Formula  System  Functional  Remark  Desorption energy of the gaseous product [eV]
amorphous SiO<sub>2</sub> surface with a coverage of 4.1 OH/nm²  etch step (*O)Si(OH)3 + H2O(g) → *OH + Si(OH)4(g) (H2O breaking the last Si-O back bond; once the site has reacted with 2 H2O), scission of the 1.63 Å bond at the Si with starting Si-O bonds of 1.61, 1.61, 1.63 and 1.65 Å, in-plane cell area 1.45 nm²  HSE06-D3(BJ)//r²SCAN+rVV10  not checked against measurements; a better way to the gas may need less; one patch of a glass that a learned potential made; one site of one small amorphous model; the surface is metastable, as it has a lower form  1.42